compound, space group, system, functional, remark, result
K₂PdS₂, "Pbam, no. 55", -, PBEsol, -, orientationally averaged effective hole mass (harmonic average) 1.254 mₑ; arithmetic mean of the Voigt and Reuss shear moduli 16.16 GPa; isotropic Young's modulus in the Voigt–Reuss–Hill (VRH) scheme 42.07 GPa; Voigt-Reuss-Hill Poisson ratio ν_VRH 0.302; longitudinal sound velocity vl (polycrystalline) 4.056 km s⁻¹; polycrystalline transverse sound velocity 2.161 km s⁻¹
Na₂LaYTe₂S₂, "P2/m, no. 10", -, vdW-DF2, doubtful, orientationally averaged effective hole mass (harmonic average) 0.616 mₑ
BaSrLaFeO₆, "F4̄3m, no. 216", -, r2SCAN, not the ground state; doubtful, orientationally averaged effective hole mass (harmonic average) 1.761 mₑ
BaSrTl4S4, P2/m, -, BEEF-vdW, -, orientationally averaged effective hole mass (harmonic average) 0.444 mₑ; arithmetic mean of the Voigt and Reuss shear moduli 9.42 GPa; isotropic Young's modulus in the Voigt–Reuss–Hill (VRH) scheme 22.58 GPa; highest Gamma-point phonon wavenumber of the calculated cell 228.2 1/cm; Voigt-Reuss-Hill Poisson ratio ν_VRH 0.198; longitudinal sound velocity vl (polycrystalline) 2.082 km s⁻¹
Sr₃In₃SnGe₂H₃, "R3, no. 146", -, rSCAN, -, orientationally averaged effective hole mass (harmonic average) 0.131 mₑ
hafnium disulphide (HfS₂), "C2/m, no. 12", -, AK13, -, orientationally averaged effective hole mass (harmonic average) 1.238 mₑ
W₂MoSe₄Te₂, "Cm, no. 8", -, rev-vdW-DF2, -, orientationally averaged effective hole mass (harmonic average) 1.047 mₑ
AgBSe2, P-1, "sheet, 2 layers", r2SCAN+D3(BJ), -, orientationally averaged effective hole mass (harmonic average) 1.707 mₑ
Ba₂ZnNAs, "P2₁/m, no. 11", -, PBEsol, -, orientationally averaged effective hole mass (harmonic average) 0.268 mₑ; arithmetic mean of the Voigt and Reuss shear moduli 24.22 GPa; isotropic Young's modulus in the Voigt–Reuss–Hill (VRH) scheme 61.96 GPa; Voigt-Reuss-Hill Poisson ratio ν_VRH 0.279; longitudinal sound velocity vl (polycrystalline) 3.739 km s⁻¹
K₂HfH₂F₄, "Amm2, no. 38", -, LDA, doubtful, orientationally averaged effective hole mass (harmonic average) 3.140 mₑ
Rb2PdSSe, Imm2, -, mBEEF, doubtful, orientationally averaged effective hole mass (harmonic average) 1.335 mₑ
CsRhSeS, "R3m, no. 160", -, PBEsol, doubtful, orientationally averaged effective hole mass (harmonic average) 0.912 mₑ
ZrRhAs, "F4̄3m, no. 216", -, PBEsol, -, orientationally averaged effective hole mass (harmonic average) 0.367 mₑ; arithmetic mean of the Voigt and Reuss shear moduli 62.35 GPa; isotropic Young's modulus in the Voigt–Reuss–Hill (VRH) scheme 165.9 GPa; C11 227.6 GPa; C12 130.9 GPa
BaSrPbF₆, "Imm2, no. 44", -, GLLB-SC, -, orientationally averaged effective hole mass (harmonic average) 2.989 mₑ
BaTiP₂O₈, "P3̄, no. 147", -, LDA, -, orientationally averaged effective hole mass (harmonic average) 2.607 mₑ
ordered Hf₀.₇₅Zr₀.₂₅S₀.₅Se₁.₅, "Pm, no. 6", "two-dimensional crystal, thickness of 2 layers", r2SCAN+D3(BJ), -, orientationally averaged effective hole mass (harmonic average) 0.211 mₑ